{"formula": "O₆Sr₂VW", "sg": "P2₁/c", "xc": "r²SCAN+U", "volume per atom [Å^3/atom]": 12.3}
{"formula": "N₂OSi₂", "sg": "Cmc2₁", "xc": "diffusion Monte Carlo on cohesion (with LDA's fixed nodes, against r²SCAN)", "ΔE_coh (DMC − DFT) [eV per atom]": 0.05}
{"formula": "Bi₂O₃", "sg": "Pmn2₁", "xc": "r²SCAN+rVV10", "enthalpy of formation [eV per atom]": -1.26, "measured": "Bi2O3 (P21/c): formation enthalpy = -571 kJ/mol (298 K)"}
{"formula": "AuBrCs₂", "sg": "P4/mmm", "xc": "DFT-HSE06", "calculated energy gap [eV]": 2.67}
{"formula": "C₂HoLiN₄", "sg": "C2/m", "xc": "r²SCAN+rVV10", "remark": "4f moments left out", "total magnetic moment per atom [μB/atom]": 0.00}
{"formula": "OPb", "sg": "R3", "xc": "r²SCAN+rVV10", "enthalpy of formation [eV per atom]": -1.23, "measured": "OPb (phase not stated): formation enthalpy = -217.86 kJ/mol (298 K)"}
{"formula": "Au₃SiSr", "sg": "I4mm", "case": "ISPIN = 1", "xc": "DFT-PBE", "density ρ [g/cm^3]": 10.72, "atomization energy per atom [eV per atom]": 3.62, "DOS at the Fermi level [per eV per atom]": 0.392}
{"formula": "KMgBr3", "sg": "Pm-3m", "xc": "DFT-r2SCAN", "density ρ [g/cm^3]": 3.37}